Computed values

compound & functional & remark & Ni-Cl distance in the transition state (breaking bond) [Å] & Al-Cl distance in the transition state (forming bond) [Å] & magnitude of the transition state's imaginary frequency (rigid slab) [cm-1] & net Bader charge on the adsorbate in the transition state [e] & zero-point correction to the forward barrier [eV] \\
\hline
the reaction AlH(CH3)2* + NiCl2* → AlH(CH3)2Cl* + NiCl* on Al-terminated Ni2Al3(10-11) & rev-vdW-DF2 & - & 2.95 & 3.66 & 61 & -3.41 & 0.01 \\
surface reaction Al(CH$_3$)$_2$Cl(ads) + NiCl$_2$(ads) → Al(CH$_3$)$_2$Cl$_2$(ads) + NiCl(ads) on Al/Ni-terminated NiAl(110) & rev-vdW-DF2 & further bonds break past the saddle & 3.37 & 2.72 & 68 & -1.98 & 0.00 \\